MACE-MPA-0 (machine-learned potential) run on Cu3Ge2La(10-10) surface in P63/mmc, 10.6 Å slab finished: surface energy γ = 1.15 J m-2
r²SCAN run on Cu4PdY5(110) surface in P4/mmm, 7.3 Å slab finished: surface energy γ = 1.21 J m-2
PBEsol run on HgS3Zn2(110) surface in P21, 11.4 Å slab finished: surface energy γ = 0.35 J m-2
r2SCAN+D3(BJ)-ATM+SOC run on BaCu2GaS4(100) surface in I-42m, 12.7 Å slab (remark: doubtful: it includes the strain energy of another functional's geometry) finished: surface energy γ = 0.48 J m-2
r²SCAN run on Mn2FeCo in R3m, (11-20) surface, 4.9 Å film finished: surface energy γ = 2.01 J m-2
vdW-DF2 run on Ac4Cl5Co(100) surface in Immm, 8.0 Å slab (remark: doubtful: it includes the strain energy of another functional's geometry) finished: surface energy γ = 0.52 J m-2
PET-OMat-S (machine-learned potential) run on Li6S2Se(101) surface in I4/mmm, 11.9 Å slab finished: surface energy γ = 0.43 J m-2
PBEsol run on TiPt3 in I4/mmm, (100) surface, 5.8 Å film finished: surface energy γ = 2.64 J m-2
r²SCAN run on γ′-Ni3Al in Pm-3m, (311) surface, 5.3 Å film (remark: doubtful: it includes the strain energy of another functional's geometry) finished: surface energy γ = 2.56 J m-2
r2SCAN+rVV10 run on Co2Fe8Si(100) surface in C2/m, 13.7 Å slab finished: surface energy γ = 3.20 J m-2
r²SCAN run on Bi2O2Se (bismuth oxyselenide) in C2/c, (100) facet, 16.5 Å slab finished: surface energy γ = 0.20 J m-2
WC run on Y2C electride in R-3m, (10-11) surface, 9.1 Å film (remark: doubtful: it includes the strain energy of another functional's geometry) finished: surface energy γ = 1.40 J m-2
PET-MAD-S 1.6 (machine-learned potential) run on MoPt3(100) surface in I4/mmm, 5.8 Å slab finished: surface energy γ = 2.57 J m-2
HSE06 run on CoFe3(100) surface in P4/nmm, 5.6 Å slab (remark: doubtful: it includes the strain energy of another functional's geometry) finished: surface energy γ = 2.30 J m-2
PBEsol run on TiPtNiZn in I-4m2, (100) surface, 5.7 Å film finished: surface energy γ = 2.25 J m-2
r²SCAN run on GeTe2Y3(11-20) surface in P-3m1, 8.5 Å slab finished: surface energy γ = 1.07 J m-2
LDA run on Ti2CoCu in Fm-3m, (110) surface, 8.4 Å film (remark: doubtful: it includes the strain energy of another functional's geometry) finished: surface energy γ = 1.97 J m-2
r²SCAN run on Rh2Co5Ni in R3m, (11-20) surface, 6.4 Å film (remark: doubtful: it includes the strain energy of another functional's geometry) finished: surface energy γ = 2.33 J m-2
HSE12s run on Al3Co2Hf3Rh(10-10) surface in P-62m, 11.9 Å slab (remark: doubtful: it includes the strain energy of another functional's geometry) finished: surface energy γ = 2.41 J m-2
TM run on Au2Sb(0001) surface in P63/mmc, 4.3 Å slab finished: surface energy γ = 1.39 J m-2
HSE06 run on HfPd2Pt(100) surface in I4/mmm, 7.9 Å slab (remark: doubtful: it includes the strain energy of another functional's geometry) finished: surface energy γ = 1.97 J m-2
PBEsol run on Rh3W(100) surface in Pmmn, 10.8 Å slab finished: surface energy γ = 2.81 J m-2
r2SCAN+SOC run on B2Hf2In(110) surface in Cmmm, 9.1 Å slab finished: surface energy γ = 2.27 J m-2
PBEsol run on CoCuPt2(10-10) surface in R-3m, 7.8 Å slab finished: surface energy γ = 2.19 J m-2
SevenNet-0 (machine-learned potential) run on hcp Au in P63/mmc, (11-20) surface, 8.5 Å film finished: surface energy γ = 0.85 J m-2; vs lab value: Au (fcc, Fm-3m): mean surface energy = 1.4 J/m²
PBEsol run on Cu6Zn(10-11) surface in R-3, 8.5 Å slab finished: surface energy γ = 1.96 J m-2
HSE12s run on IrNi5Zn6(010) surface in Cmmm, 18.3 Å slab (remark: doubtful: it includes the strain energy of another functional's geometry) finished: surface energy γ = 1.61 J m-2
PBEsol run on CsKAgSb in Ama2, (110) surface, 10.2 Å film finished: surface energy γ = 0.39 J m-2
PBEsol run on AsLa2Te(110) surface in P4/mmm, 15.6 Å slab finished: surface energy γ = 0.52 J m-2
PBEsol run on AsCaZn(100) surface in C2/m, 9.8 Å slab finished: surface energy γ = 0.97 J m-2
PET-OMat-S (machine-learned potential) run on Cu2MnS4Si(100) surface in I-42m, 10.6 Å slab finished: surface energy γ = 0.83 J m-2
PBEsol run on Co3Ni3Pt(10-10) surface in P63/m, 11.5 Å slab finished: surface energy γ = 2.68 J m-2